Computed values

## monoclinic ZrO₂ (1̄11) slab, initially bare and then modified by exchanging O for 2 Cl (0.8 per nm²), recoil ejection of Cl from the surface, PKA: Cl with 2 Cl–Zr bonds to the surface, depth from topmost atom: 0.16 Å, E_PKA = 6.208 eV, direction: outward normal, cell: 1.33 nm², temperature: 0 K, one trajectory
r²SCAN molecular dynamics results
atomic-sphere-projected spin magnetic moment of the chlorine at 9.18 fs into the trajectory: 0.00 Bohr magnetons
atomic-sphere-projected spin magnetic moment of the chlorine at 19.38 fs into the trajectory: 0.00 Bohr magnetons
atomic-sphere-projected spin magnetic moment of the chlorine at 28.8 fs into the trajectory: 0.00 Bohr magnetons
atomic-sphere-projected spin magnetic moment of the chlorine at 41.38 fs into the trajectory: 0.00 Bohr magnetons
atomic-sphere-projected spin magnetic moment of the chlorine at 55.44 fs into the trajectory: 0.00 Bohr magnetons
atomic-sphere-projected spin magnetic moment of the chlorine at 68.3 fs into the trajectory: 0.00 Bohr magnetons

## initially clean Ge(100)-p(2×2) (asymmetric dimers) with 4.7 HCl/nm² added, recoil ejection of Cl from the surface, one trajectory with 4.224 eV imparted along the outward normal to the topmost atom, Cl, held to the surface by 1 Cl-Ge bond, 1.28 nm² surface cell at 0 K
r²SCAN molecular dynamics results
atomic-sphere-projected spin magnetic moment of the chlorine at 12.9 fs into the trajectory: 0.00 Bohr magnetons
atomic-sphere-projected spin magnetic moment of the chlorine at 23.84 fs into the trajectory: 0.00 Bohr magnetons
atomic-sphere-projected spin magnetic moment of the chlorine at 41.44 fs into the trajectory: 0.00 Bohr magnetons
atomic-sphere-projected spin magnetic moment of the chlorine at 61.24 fs into the trajectory: 0.38 Bohr magnetons
atomic-sphere-projected spin magnetic moment of the chlorine at 85.44 fs into the trajectory: 0.46 Bohr magnetons